Computed values

At the PBE+D3(BJ) level, hexagonal WPF in P6̄m2 (at a pressure of 1 GPa) shows a unit-cell edge length a of 2.807 Å, a cell length c of 12.72 Å, a mass density of 8.950 g/cm3, a mean NN distance of 2.411 Å, a shortest P–X distance (X in the first shell) of 2.520 Å and a longest P bond length in the first coordination shell of 2.807 Å.

At the vdW-DF-cx level, trigonal ordered WS₁.₂₅Te₀.₇₅ in P3m1 shows a formation energy per atom of -0.6 eV/atom.

At the DFT (PBEsol) level, orthorhombic titanium vanadium silicide (Ti₃VSi₄) in Pmmm shows a formation energy per atom of -0.6 eV/atom.

At the DFT (LDA) level, trigonal indium gallium nitride (In₅GaN₆) in P3m1 shows a V/N of 14 A^3/atom.

According to PET-OMAD-S (machine-learned potential), InGa3Al2N6 in P3m1 (remark: without LO-TO splitting) has a highest Γ-point phonon frequency of 791 1/cm.

According to DFT (PBEsol), CoNi3Al4 in R-3m (+3% biaxial strain in the (0001) plane) has a calculated band gap of 0.0 eV.

According to PET-OMat-S (machine-learned potential), trigonal intermetallic AuIn₂ in P3̄m1 (remark: doubtful: it relaxed to a cell whose proportions differ from the given one's by over 8%) has a formation energy per atom of -0.1 eV/atom. Experimentally, AuIn2 (Fm-3m) has a formation enthalpy of -18 kcal/mol (298.15 K).

According to MACE-MPA-0 (machine-learned potential), monoclinic intermetallic AuIn₃Sn₄ in C2/m has a formation energy per atom of 0.0 eV/atom.

At the SevenNet-l3i5 (machine-learned potential) level, trigonal magnesium tin nitride in P3m1 shows a V/N of 15 A^3/atom.

At the PET-OMAD-S (machine-learned potential) level, GaAl3Sb4 in Pmm2 shows a V/N of 28 A^3/atom.

At the DFT (PBE) level, monoclinic intermetallic CrGa₄ in C2/m (under biaxial strain of +2% in the (001) plane) shows a longest Cr bond length in the first coordination shell of 2.920 Å and a strain perpendicular to the (001) plane of -1.466 %.

According to DFT (r2SCAN), rocksalt zirconium(IV) carbide (+2.4% (110) biaxial strain, out-of-plane dimension fixed) has a mean NN distance of 2.385 Å, a shortest C–X distance (X in the first shell) of 2.385 Å and a longest C bond length in the first coordination shell of 2.413 Å.